Computed values

Crystal & Symmetry & System & Theory & Remark & Work function [eV] \\
\hline
rhombohedral Sc2GeSe & R-3m & (10-10)-oriented surface, 6.6 Å thick & HSE06 & - & 3.73 \\
MoRh3Al2 & P4/mmm & (110) surface, 4.0 Å film & vdW-DF-cx & - & 4.63 \\
rhombohedral BaIrNiCu & R3m & (11-20)-oriented surface, 8.4 Å thick & HISS & - & 3.12 \\
RuBiO4 & P21/c & (001) surface, 11.0 Å film & BEEF-vdW & - & 5.24 \\
La2Ru2Ga2C & - & (100) film, about 13 Å thick (on the ordered crystal's own axes), with Si for the outermost Ga & HSE06 & - & 3.66 \\
hexagonal Hf6PdGa2 & P-62m & (10-10)-oriented surface, 13.5 Å thick & r²SCAN & - & 4.11 \\
Fe3Ir8 & C2/m & (100) surface, 8.1 Å film & r²SCAN & doubtful & 5.03 \\
HfAuCuIn & F-43m & (110) surface, 9.2 Å film & PBEsol & - & 4.56 \\